Simulation summary

Calculations on W3MoSe5Te3 (space group Pm) with DFT-PBE (remark: doubtful) yield a hole effective mass mh* harmonically averaged over directions of 0.621 mₑ.
With PBE+D4, we obtain for BiLi6KO6 (space group R-3m, no. 166) (+1.5% uniaxial strain along [1-100]) a hole effective mass mh* harmonically averaged over directions of 1.795 mₑ, an elastic strain energy of 0.760 meV per atom and a uniaxial stress (tension positive) of 1.505 GPa.
With DFT-r2SCAN, we obtain for Na2CO3 (space group C2/m) (+2.4% biaxial strain in the (100) plane) (remark: doubtful) a hole effective mass mh* harmonically averaged over directions of 3.119 mₑ.
With DFT-PBEsol, we obtain for ordered In0.5Al0.5N (space group Pmn21, no. 31) a hole effective mass mh* harmonically averaged over directions of 0.428 mₑ.
Calculations on chalcopyrite beryllium silicon nitride (+1.6% uniaxial strain along [001], other dimensions held) with DFT-PBEsol yield a hole effective mass mh* harmonically averaged over directions of 0.842 mₑ, an elastic strain energy of 2.569 meV per atom and a uniaxial stress (tension positive) of 6.384 GPa.
With DFT-PBE, we obtain for SnBaP2O8 (space group P-3m1, no. 164) (remark: doubtful) a hole effective mass mh* harmonically averaged over directions of 1.587 mₑ.
Calculations on ordered Ge0.5Si2.5N4 (space group Pm, no. 6) (+4.5% shear strain between [010] and [001]) with DFT (LDA) yield a hole effective mass mh* harmonically averaged over directions of 1.022 mₑ.
Calculations on BST50 (space group P4mm, no. 99) (+3% biaxial strain in the (001) plane, other dimensions held) with DFT-PBEsol (remark: doubtful) yield a hole effective mass mh* harmonically averaged over directions of 1.222 mₑ.
Calculations on ordered Ga0.5Al0.5N (space group P3m1, no. 156) with DFT-PBEsol yield a hole effective mass mh* harmonically averaged over directions of 0.675 mₑ.
Calculations on a sheet of GeCrTe3 (+1.2% biaxial strain in its plane) with TPSS yield a hole effective mass mh* harmonically averaged over directions of 0.235 mₑ, a largest local magnetic moment (spin contribution) of 3.131 Bohr magnetons, an elastic strain energy of 2.579 meV per atom and an average in-plane stress (tensile positive) of 0.839 N/m.
With PW91, we obtain for LiRbGe2Cl6 (space group P4/mmm, no. 123) (at 3 GPa) a hole effective mass mh* harmonically averaged over directions of 0.035 mₑ.
Calculations on KRbH4N2 (space group Pm, no. 6) (-1.5% uniaxial strain along [100]) with DFT (LDA) yield a hole effective mass mh* harmonically averaged over directions of 1.386 mₑ, an elastic strain energy of 0.339 meV per atom and a uniaxial stress (tension positive) of -0.450 GPa.
Calculations on ZrSiC2 (space group P63mc) with DFT-PBEsol yield a hole effective mass mh* harmonically averaged over directions of 0.710 mₑ.
Calculations on Cs3IBr2 (space group P-6m2) with DFT-PBE (remark: doubtful) yield a hole effective mass mh* harmonically averaged over directions of 2.634 mₑ.
With DFT-PBE, we obtain for NbTaO5 (space group Pm, no. 6) (-1.5% uniaxial strain along [100]) (remark: doubtful) a hole effective mass mh* harmonically averaged over directions of 2.208 mₑ.
With DFT-r2SCAN, we obtain for TaNaSO2 (space group P4/mmm, no. 123) (+1% biaxial strain in the (110) plane) (remark: doubtful) a hole effective mass mh* harmonically averaged over directions of 0.563 mₑ.
With SCAN, we obtain for ordered InSe0.75S0.25 (space group P3m1, no. 156) (P3m1 order with 0% unlike pairs) a hole effective mass mh* harmonically averaged over directions of 0.192 mₑ.
Calculations on cubic barium zirconate (-2.4% uniaxial strain along [110]) with PW91 (remark: doubtful) yield a hole effective mass mh* harmonically averaged over directions of 1.291 mₑ.
With r2SCAN+rVV10, we obtain for ordered Sn0.5Ge0.5O (space group P4mm, no. 99) a hole effective mass mh* harmonically averaged over directions of 1.097 mₑ.
With DFT-PBEsol, we obtain for Al2GaSb3 (space group I-4m2, no. 119) (+1% uniaxial strain along [001]) a hole effective mass mh* harmonically averaged over directions of 0.117 mₑ, an elastic strain energy of 0.491 meV per atom and a uniaxial stress (tension positive) of 0.555 GPa.
Calculations on ordered CdS0.5Se0.5 (space group I212121, no. 24) (-2% biaxial strain in the (001) plane) with DFT-PBEsol yield a hole effective mass mh* harmonically averaged over directions of 0.199 mₑ, an elastic strain energy of 3.410 meV per atom and an average in-plane stress (tensile positive) of -0.957 GPa.
With DFT-PBEsol, we obtain for NbTaNa2O6 (space group R-3, no. 148) (remark: doubtful) a hole effective mass mh* harmonically averaged over directions of 3.761 mₑ.
With DFT-PBE, we obtain for ordered Sn0.5Si0.5O2 (space group P21, no. 4) (+0.5% biaxial strain in the (010) plane) (remark: doubtful) a hole effective mass mh* harmonically averaged over directions of 4.395 mₑ.
Calculations on Na3BN2 (space group P21/c, no. 14) (+0.8% biaxial strain in the (100) plane) with DFT-r2SCAN yield a hole effective mass mh* harmonically averaged over directions of 3.472 mₑ.